Calculations on the Bi_{Sb} defect in trigonal Ca2 Pd6 Sb3 (P31m) (1 in 9) with GGA-PBEsol yield a ΔE_sub of 0.78 eV.

With GGA-PBEsol, we obtain for the Ru_{Fe} defect in rhombohedral Fe2 Mn1 Ni2 (R3̄m) (1 in 14) a ΔE_sub of 0.31 eV.

Calculations on the W_{Ta} defect (site 4 of 5) in trigonal C3 Nb1 Ta5 (P3m1) (1 in 20) with GGA-PBEsol yield a ΔE_sub of 0.73 eV.

Calculations on Zr substituting for Ta (3-fold site) in Ta2NbMoC3 (R3m) (1 in 8) with r²SCAN+rVV10 yield a ΔE_sub of -0.29 eV.

Calculations on the S_{O} defect (site 1 of 4) in orthorhombic Mg1 O3 Si1 (Imm2) (1 in 18) with DFT-LDA (remark: doubtful: it includes the strain energy of another functional's geometry) yield a ΔE_sub of 5.93 eV.

With GGA-PBEsol, we obtain for Zn substituting for Nb (6-fold site) in Nb3Si2 (P4/mbm) (1 in 18) a ΔE_sub of 2.38 eV.

Calculations on the N_{O} defect in tetragonal Cs1 Cu1 K4 O2 Se1 (P4/mmm) (1 in 8) with GGA-PBEsol yield a ΔE_sub of 4.42 eV.

Calculations on Re substituting for Y in 2H-YCuO2 (P63/mmc) (1 in 8) with WC (remark: doubtful: it includes the strain energy of another functional's geometry) yield a ΔE_sub of 8.58 eV.

With r²SCAN, we obtain for the Pb_{Ge} defect (site 2 of 4) in monoclinic Cu1 Ge4 La2 Ni1 (C2) (1 in 16) a ΔE_sub of 0.93 eV.

With HSE, we obtain for the Zn_{Hg} defect (site 2 of 4) in triclinic Cd3 Hg4 S1 Te6 (P1) (1 in 8) (remark: doubtful: it includes the strain energy of another functional's geometry) a ΔE_sub of -0.67 eV.

With HSE, we obtain for the Rh_{Si} defect in sinoite (Si₂N₂O) (1 in 12) (remark: doubtful: it includes the strain energy of another functional's geometry) a ΔE_sub of 7.74 eV.

Calculations on Al substituting for Mo (next to 5 Se and 1 Te) in NbMo3Se7Te (P1) (1 in 6) with HSE06+D3(BJ) (remark: doubtful: it includes the strain energy of another functional's geometry) yield a ΔE_sub of 2.89 eV.

Calculations on the Ga_{Mo} defect (site 2 of 2) in hexagonal Mo3 Se8 V1 (P6̄m2) (1 in 9) with SevenNet-0 (machine-learned potential) (remark: doubtful: it includes the strain energy of another functional's geometry) yield a ΔE_sub of 2.23 eV.

With GGA-PBEsol, we obtain for the Mo_{In} defect in wurtzite InN (1 in 18) a ΔE_sub of 0.65 eV.

Calculations on Co substituting for Ni in PtNiCu2 (I4/mmm) (1 in 8) with BEEF-vdW (remark: doubtful: it includes the strain energy of another functional's geometry) yield a ΔE_sub of 0.27 eV.

With optB88-vdW, we obtain for the Si_{Sn} defect in monoclinic Ge5 Sn1 (P2₁/m) (1 in 8) (remark: doubtful: it includes the strain energy of another functional's geometry) a ΔE_sub of 0.02 eV.

With SevenNet-0 (machine-learned potential), we obtain for the Fe_{Al} defect in orthorhombic Al4 Ni1 Zn1 (Fddd) (1 in 16) a ΔE_sub of 1.07 eV.

With r²SCAN, we obtain for the As_{Cd} defect in wurtz-stannite Ag₂CdSiS₄ (1 in 4) a ΔE_sub of 2.80 eV.

Calculations on Ag substituting for Rh (site 2 of 3) in Sr2Rh4NiSb3 (C222) (1 in 12) with r²SCAN yield a ΔE_sub of 1.18 eV.

Calculations on the Ga_{Ge} defect (3-fold site) in rhombohedral Ge2 N4 Zr1 (R3m) (1 in 8) with GGA-PBEsol yield a ΔE_sub of 0.53 eV.

Calculations on the Au_{Hg} defect in stannite Cu₂HgSnS₄ (1 in 4) with vdW-DF3-opt2 (remark: doubtful: it includes the strain energy of another functional's geometry) yield a ΔE_sub of 0.57 eV.

With PET-OMat-S (machine-learned potential), we obtain for the Al_{Ni} defect (site 5 of 5) in monoclinic Fe3 Mn4 Ni5 (Cm) (1 in 15) (remark: not the ground state) a ΔE_sub of -0.86 eV.

With GGA-PBEsol, we obtain for the Cd_{Ag} defect in hexagonal Ag2 Au3 Bi3 (P6₃/mcm) (1 in 8) a ΔE_sub of -0.21 eV.

Calculations on the Re_{Ni} defect in fluorite-type NiSi₂ (1 in 8) with rMS-RPBEl yield a ΔE_sub of 1.27 eV.